{"compound": "bilayer of α-In2Se3-type Al2Te3 (fourfold side down) on α-In2Se3-type Al2Te3 (fourfold side up) midway between AcBbA BaAcB and AcBbA CbBaC stacking", "system": "sites lettered from the bottom, anions in capitals", "method": "HSE06-D3(BJ) on r²SCAN+rVV10 geometries", "remark": "not checked against measurements; sensitive to the layer spacing, which this method didn't relax", "energy relative to AcBbA BaAcB stacking [meV per unit cell]": 27.92}